{"formula": "unsupported (101) nanosheet comprising 8 cationic layers of orthorhombic Pca21-ZrO₂", "case": "c-axis polarization, NH-for-O substitution on both sides of the slab (3 per side, cell area 37 Å²)", "xc": "r2SCAN+rVV10", "remark": "not checked against measurements; includes the effect of the field from its faces' net charge; it may have no barrier to the lower form; only metastable", "excess stress per face along the cell's 5.06 Å edge (positive if tensile) [N/m]": -3.62, "excess stress per face perpendicular to the cell's 5.06 Å edge (positive if tensile) [N/m]": 2.77, "magnitude of the shear excess stress per face along the cell's 5.06 Å edge [N/m]": 0.50}